1. isolated neutral Ga–Au atom pair, energies in the center-of-mass system, classical scattering by the repulsive branch of the lowest state identified: scalar-relativistic LDA (remark: not checked against measurements) momentum-transfer cross section (at 100 eV) 4.66 Å², momentum-transfer cross section (at 300 eV) 3.05 Å², momentum-transfer cross section (at 1000 eV) 1.72 Å², momentum-transfer cross section (at 3000 eV) 0.961 Å²
2. amorphous In-Ga-O with In:Ga = 1:1, In atom (bonded to 6 O; 3.28 Å from the defect) at interstitial H (charge -1; as a hydroxyl; nearest metals In at 2.4 Å, Ga at 2.5 Å, In at 2.5 Å, In at 2.7 Å and Ga at 3.0 Å): LAK on r2SCAN geometries (remark: such values missed their lab check, which had only other elements; a learned potential made the glass; metals trap two of the electrons, and in HSE06 such forms are almost never as stable as charge +1; includes a lasting rearrangement of the glass) quadrupole coupling C_Q of ¹¹⁵In -317 MHz
3. CH$_{3}$CCH/NiAl(110) with mixed Al/Ni termination: rev-vdW-DF2 zero-point energy change on adsorption 0.05 eV, net Bader charge on the adsorbate -1.45 e, work function change on adsorption (one adsorbate per 0.94 nm²) -0.44 eV, highest harmonic wavenumber of the adsorbate 2990 cm-1
4. Ge (germanium), As at an interstitial site, in the q = -1 charge state: GGA-PBEsol (remark: from a small supercell, whose images affect the defect strongly; the host's gap nearly or wholly closes in this functional) on-site force constant of As (softest direction) 5.9 eV/Å², on-site force constant of As (intermediate direction) 7.9 eV/Å², on-site force constant of As (stiffest direction) 14.1 eV/Å²